formula, case, method, mean net Bader charge of La [e], mean net Bader charge of Zr [e], mean net Bader charge of O [e]
"orthorhombic antipolar ZrO2 (space group No. 61, Pbca) containing lanthanum on 6.25% of its cation sites and charge-balancing oxygen vacancies on 1.56% of its O sites", "clamped to the polar phase's (111) plane at +3% biaxial strain, in its own lowest orientation, one quasi-random Zr30La2O63 cell", r2SCAN+rVV10, 2.17, 2.68, -1.35